First-principles data

Q: What does r2SCAN meta-GGA give for Mn in the core of a Σ7 (0001) twist GB in hexagonal close-packed Ru (substituting for Ru, 0.75 solute atoms per nm²)?
A: The shortest Mn-Ru distance is 2.57 Å, the Bader charge of the Mn solute is 0.72 e, the expansion normal to the boundary, relative to the clean one is 0.00 Å and the magnetic moment of the Mn solute is 3.40 μB.